Simulation summary

## amorphous GeS2, reaction Ge-S + NH3 → Ge-NH2 + H-S of one molecule with one Ge-S bond, mean over 3 typical bonds
r2SCAN+rVV10 results
remark: barely checked against measurements; a learned potential made the glass; probably about 0.2 eV too low, to judge by coupled cluster on molecules; at some sites a higher saddle may lie on the way
transition state energy ETS (referenced to the free gas and pristine glass): 1.01 eV

## ZnSnO₃ glass, reaction Zn-O + H2 → Zn-H + H-O of one molecule with one Zn-O bond, lowest found in a search over such bonds
rev-vdW-DF2 on r2SCAN+rVV10 geometries results
remark: barely checked against measurements; a learned potential made the glass; probably about 0.2 eV too low, to judge by coupled cluster on molecules; the search is unsure in glasses with a metal; reducing the cations instead may be far more favourable; the molecule may have easier ways to react; includes a lasting rearrangement of the glass
transition state energy ETS (referenced to the free gas and pristine glass): 0.89 eV

## amorphous SiOC (9 at.% C, no H, modeled as Si₄₂C₁₀O₆₄), reaction Si-O + H2S → Si-SH + H-O of one molecule with one Si-O bond, lowest found in a search over such bonds
rev-vdW-DF2 on r2SCAN+rVV10 geometries results
remark: barely checked against measurements; the glass is a bond-switching model; probably about 0.2 eV too low, to judge by coupled cluster on molecules
transition state energy ETS (referenced to the free gas and pristine glass): 0.44 eV